Fe2MnSn [Cmcm] by r2SCAN -> ρ_calc 8.10 g cm⁻³, energy above the convex hull of competing phases 68 meV per atom, energy of cohesion 3.91 eV atom⁻¹, DOS at EF 0.77 per eV per atom
Li4Ni3Pd3Nb2O16 [P1] by r2SCAN+U -> ρ_calc 5.22 g cm⁻³, energy above the convex hull of competing phases 38 meV per atom
CoGa2O5 [P-1] by r2SCAN+U -> ρ_calc 5.83 g cm⁻³, energy above the convex hull of competing phases 143 meV per atom
TaMo4C [P4/nmm] by r2SCAN -> ρ_calc 11.20 g cm⁻³, energy above the convex hull of competing phases 3 meV per atom, energy of cohesion 6.58 eV atom⁻¹, DOS at EF 0.57 per eV per atom